Simulation summary

According to r2SCAN+rVV10, monoclinic Mg3Se2S (Cc) (for T = 300 K) has a κph ∥ a of 13 W m⁻¹ K⁻¹, a κph ∥ b of 11 W m⁻¹ K⁻¹ and a LTC along the c-axis of 13 W m⁻¹ K⁻¹.

According to r2SCAN+rVV10, orthorhombic tin monotelluride (Pnma) (for T = 300 K) has a κph ∥ a of 0.68 W m⁻¹ K⁻¹, a κph ∥ b of 2.1 W m⁻¹ K⁻¹ and a LTC along the c-axis of 1.3 W m⁻¹ K⁻¹. Measurements on SnTe (Fm-3m) find a thermal conductivity of 9.1 W/(m K) (300 K).

According to r2SCAN+rVV10, orthorhombic BaSnS3 (Pnma) (for T = 600 K) has a κph ∥ a of 1.1 W m⁻¹ K⁻¹, a κph ∥ b of 1.9 W m⁻¹ K⁻¹ and a LTC along the c-axis of 1.2 W m⁻¹ K⁻¹.

According to r²SCAN, trigonal Ga4Al2O9 (P-3c1) (for T = 300 K) has a lattice thermal conductivity (kL) of 13 W m⁻¹ K⁻¹, an isotopically pure lattice thermal conductivity of 13 W m⁻¹ K⁻¹, a polycrystalline lattice thermal conductivity (100 nm grain size) of 6.9 W m⁻¹ K⁻¹, a lattice heat diffusivity of 4.0 mm²/s, a volumetric specific heat at constant volume of 3.16 MJ/(m³ K) and a heat-capacity-weighted phonon–phonon linewidth in per cent of frequency of 1.5.

At the r²SCAN level, hexagonal Cu6GeMoS8 (P63mc) (for T = 300 K) shows a lattice thermal conductivity (kL) of 6.2 W m⁻¹ K⁻¹, an isotopically pure lattice thermal conductivity of 6.3 W m⁻¹ K⁻¹, a polycrystalline lattice thermal conductivity (100 nm grain size) of 2.6 W m⁻¹ K⁻¹, a lattice heat diffusivity of 3.1 mm²/s, a volumetric specific heat at constant volume of 1.98 MJ/(m³ K) and a heat-capacity-weighted phonon–phonon linewidth in per cent of frequency of 2.4.

According to r2SCAN+U, V3OF5 (C2/m) (at 600 K) has a κph ∥ a of 5.1 W m⁻¹ K⁻¹, a κph ∥ b of 4.0 W m⁻¹ K⁻¹ and a LTC along the c-axis of 4.2 W m⁻¹ K⁻¹.

According to r²SCAN, hexagonal LaMg2ZnP3 (P63/mmc) (for T = 600 K) has a κph ∥ a of 4.9 W m⁻¹ K⁻¹, a κph ∥ b of 4.9 W m⁻¹ K⁻¹ and a LTC along the c-axis of 2.0 W m⁻¹ K⁻¹.

According to r2SCAN+rVV10, trigonal Ba2SrTe3 (P-3m1) (for T = 300 K) has a κph ∥ a of 6.3 W m⁻¹ K⁻¹, a κph ∥ b of 6.3 W m⁻¹ K⁻¹ and a LTC along the c-axis of 6.6 W m⁻¹ K⁻¹.

At the r2SCAN+U level, rhombohedral Sr3CoScO6 (R-3c) (for T = 300 K) shows a κph ∥ a of 6.7 W m⁻¹ K⁻¹, a κph ∥ b of 6.7 W m⁻¹ K⁻¹ and a LTC along the c-axis of 14 W m⁻¹ K⁻¹.

According to r2SCAN+U, Rb2NaVOF5 (I4mm) (at 300 K) has a lattice thermal conductivity (kL) of 1.9 W m⁻¹ K⁻¹, an isotopically pure lattice thermal conductivity of 2.0 W m⁻¹ K⁻¹, a polycrystalline lattice thermal conductivity (100 nm grain size) of 1.5 W m⁻¹ K⁻¹, a lattice heat diffusivity of 0.81 mm²/s, a volumetric specific heat at constant volume of 2.40 MJ/(m³ K) and a heat-capacity-weighted phonon–phonon linewidth in per cent of frequency of 4.5.

According to r²SCAN, orthorhombic Fe3Al2Si4 (Cmcm) (for T = 300 K) has a lattice thermal conductivity (kL) of 8.2 W m⁻¹ K⁻¹, an isotopically pure lattice thermal conductivity of 8.3 W m⁻¹ K⁻¹, a polycrystalline lattice thermal conductivity (100 nm grain size) of 6.0 W m⁻¹ K⁻¹, a lattice heat diffusivity of 2.9 mm²/s, a volumetric specific heat at constant volume of 2.83 MJ/(m³ K) and a heat-capacity-weighted phonon–phonon linewidth in per cent of frequency of 0.97.

At the r²SCAN level, monoclinic Sr4BiO7 (P21) (for T = 300 K) shows a κph ∥ a of 1.5 W m⁻¹ K⁻¹, a κph ∥ b of 1.4 W m⁻¹ K⁻¹ and a LTC along the c-axis of 1.6 W m⁻¹ K⁻¹.

At the r2SCAN+U level, rhombohedral BaMn(SeO4)2 (R-3) (for T = 300 K) shows a κph ∥ a of 2.0 W m⁻¹ K⁻¹, a κph ∥ b of 2.0 W m⁻¹ K⁻¹ and a LTC along the c-axis of 1.6 W m⁻¹ K⁻¹.

At the r2SCAN+U level, NiSeO3·2H2O (P21/c) (at 300 K) shows a κph ∥ a of 3.7 W m⁻¹ K⁻¹, a κph ∥ b of 2.8 W m⁻¹ K⁻¹ and a LTC along the c-axis of 2.9 W m⁻¹ K⁻¹.

According to r²SCAN, Au2InGaO6 (C2/c) (at 300 K) has a κph ∥ a of 4.5 W m⁻¹ K⁻¹, a κph ∥ b of 4.2 W m⁻¹ K⁻¹ and a LTC along the c-axis of 2.3 W m⁻¹ K⁻¹.

At the r²SCAN level, orthorhombic barium nitridoborate (P212121) (for T = 300 K) shows a κph ∥ a of 1.3 W m⁻¹ K⁻¹, a κph ∥ b of 0.98 W m⁻¹ K⁻¹ and a LTC along the c-axis of 0.89 W m⁻¹ K⁻¹.